Calculated properties

r2SCAN-D4//ωB97X-D3(BJ) gives the reactant complex of the gas-phase protolysis Hf(N(CH3)2)3Cp + HCOOH → Hf(N(CH3)2)3(HCOO) + CpH (S = 0) (remark: not checked against measurements) a relative enthalpy ΔH at 298 K (isolated reactants taken as zero) of -58.5 kJ mol⁻¹.
r2SCAN-D4//ωB97X-D3(BJ) predicts that the reactant complex of the gas-phase protolysis Al(CH3CH(CH3)O)(CH3)2 + CH3CH2OH → Al(CH3CH2O)(CH3)2 + CH3CH(CH3)OH (S = 0) (remark: not checked against measurements) has a relative enthalpy ΔH at 298 K (isolated reactants taken as zero) of -88.8 kJ mol⁻¹.
r2SCAN-D4//ωB97X-D3(BJ) predicts that the reactant complex of the gas-phase abstraction Rh(EtCp)(cod) + CH3 → Rh(cyclo[C(CHCH3)CHCHCHCH])(cod) + CH4 (doublet; cod: 1,5-cyclooctadiene) (remark: not checked against measurements) has a relative enthalpy ΔH at 298 K (isolated reactants taken as zero) of -2.3 kJ mol⁻¹.
PW6B95-D3(BJ)//ωB97X-D3(BJ) predicts that the product complex of the gas-phase protolysis Sc(acac)3 + HCl → Sc(acac)2Cl + Hacac (singlet; Hacac: acetylacetone (enol), acac: acetylacetonate) (remark: not checked against measurements) has a relative enthalpy ΔH at 298 K (isolated reactants taken as zero) of -36.5 kJ mol⁻¹.
PW6B95-D3(BJ)//ωB97X-D3(BJ) gives the reactant complex of the gas-phase ligand exchange CuI + Al(N(CH3)2)3 → Cu(N(CH3)2) + Al(N(CH3)2)2I (S = 0) (remark: not checked against measurements) a relative enthalpy ΔH at 298 K (isolated reactants taken as zero) of -149.4 kJ mol⁻¹.
ωB97M-V//ωB97X-D3(BJ) predicts that the product complex of the gas-phase abstraction Mo((CH3)3CN)2Cl2 + SiH3 → Mo((CH3)3CN)2Cl + SiH3Cl (doublet) (remark: not checked against measurements) has a relative enthalpy ΔH at 298 K (isolated reactants taken as zero) of -96.9 kJ mol⁻¹.
PW6B95-D3(BJ)//ωB97X-D3(BJ) gives the pre-reactive complex in the gas-phase reaction of RuF5 with (CH3)2NNH2 forming Ru(CH3N(CH3)NH)F4 and HF (multiplicity = 4) (remark: not checked against measurements; spin-contaminated) a relative enthalpy ΔH at 298 K (isolated reactants taken as zero) of -179.9 kJ mol⁻¹.
r2SCAN-D4//ωB97X-D3(BJ) (ωB97X-V for some structures) predicts that the reactant complex of the gas-phase protolysis Ni(tmeda)Cl2 + HN(CH3)2 → Ni(N(CH3)2)(tmeda)Cl + HCl (triplet; tmeda: tetramethylethylenediamine) (remark: not checked against measurements) has a relative enthalpy ΔH at 298 K (isolated reactants taken as zero) of -74.6 kJ mol⁻¹.
PBE0-D3(BJ)//ωB97X-D3(BJ) predicts that the gas-phase pre-insertion complex of RhCl(CO)2 and SiHCl leading to Rh(SiHCl2)(CO)2 (S = 0) (remark: not checked against measurements) has a relative enthalpy ΔH at 298 K (isolated reactants taken as zero) of -212.6 kJ mol⁻¹.
r2SCAN-D4//ωB97X-D3(BJ) gives the product complex of the gas-phase ligand exchange Rh(acac)(cod) + SiH(CH3)3 → RhH(cod) + Si(CH3)3(OC(CH3)(CHC(CH3)(O))) (singlet; acac: acetylacetonate, cod: 1,5-cyclooctadiene) (remark: not checked against measurements) a relative enthalpy ΔH at 298 K (isolated reactants taken as zero) of 22.3 kJ mol⁻¹.
r2SCAN-D4//ωB97X-D3(BJ) predicts that the product-side complex in the gas-phase protolytic ligand exchange NbF5 + HBr → NbBrF4 + HF (S = 0) (remark: not checked against measurements) has a relative enthalpy ΔH at 298 K (isolated reactants taken as zero) of 0.5 kJ mol⁻¹.
PW6B95-D3(BJ)//ωB97X-D3(BJ) gives the product complex of the gas-phase protolysis TaH2Cp2Cl + HCl → TaHCp2Cl2 + H2 (S = 0) (remark: not checked against measurements) a relative enthalpy ΔH at 298 K (isolated reactants taken as zero) of -86.9 kJ mol⁻¹.
r2SCAN-D4//ωB97X-D3(BJ) predicts that the MoH3Cl···H2 precursor complex on the gas-phase protolysis pathway to MoH4 + HCl (triplet electronic state) (remark: not checked against measurements) has a relative enthalpy ΔH at 298 K (isolated reactants taken as zero) of -46.6 kJ mol⁻¹.
r2SCAN-D4//ωB97X-D3(BJ) predicts that the reactant complex of the gas-phase ligand exchange TaF5 + Ga(CH3)3 → Ta(CH3)F4 + Ga(CH3)2F (singlet) (remark: not checked against measurements) has a relative enthalpy ΔH at 298 K (isolated reactants taken as zero) of -28.1 kJ mol⁻¹.
r2SCAN-D4//ωB97X-D3(BJ) predicts that an intermediate of the gas-phase ligand exchange WOF4 + AlI3 → WOF3I + AlFI2 (singlet, with both the old and the new bonds, off the path) (remark: not checked against measurements) has a relative enthalpy ΔH at 298 K (isolated reactants taken as zero) of -77.5 kJ mol⁻¹.
r2SCAN-D4//ωB97X-D3(BJ) predicts that the gas-phase pre-insertion complex of AlF3 and SiHCl leading to Al(SiHClF)F2 (S = 0) (remark: not checked against measurements) has a relative enthalpy ΔH at 298 K (isolated reactants taken as zero) of -137.0 kJ mol⁻¹.